| Crystal | Space group | System | Theory | Remark | Maximum zone-center phonon frequency (no LO-TO splitting) [cm-1] |
|---|---|---|---|---|---|
| PbGe3Si | Imm2 | -1.5% uniaxial strain along [010] | PET-MAD-S 1.6 (machine-learned potential) | without LO-TO splitting | 429 |